DFT results

* Hg1 S3 Zn2 (space group R3m): PBEsol incompressibility 71 GPa